Simulation summary

PBE0-D3(BJ) on r²SCAN+rVV10 geometries predicts that the reaction Ti-O + H2 → Ti-H + H-O of one molecule with one Ti-O bond in amorphous TiO2 (at one 1.92 Å bond picked as typical, with the attacked Ti bonded to 6 O, and the leaving O to 3 Ti at angles of 102° and 160° to the bond) (remark: barely checked against measurements; a learned potential made the glass; probably about 0.2 eV too low, to judge by coupled cluster on molecules; the search is unsure in glasses with a metal; reducing the cations instead may be far more favourable; the attacked bond doesn't fully break) has a barrier height ΔE‡ relative to the infinitely separated molecule and glass of 2.12 eV and an activation energy relative to the molecule's lowest-energy state next to the bond of 1.74 eV.